Calculated properties

With rev-vdW-DF2, we obtain for Sc-substituted RuAl(100) (Al-terminated, one Al → Sc, site depth 5.8 Å) a height of the scandium atom over the uppermost atoms of the pristine surface of -5.77 Å, an off-center displacement of Sc of 0.03 Å, a shortest d(Sc–Ru) of 2.66 Å, a shortest d(Sc–Al) of 2.98 Å, a q_Bader(Sc) of 1.36 e and a greatest distance moved by a host atom of 0.10 Å.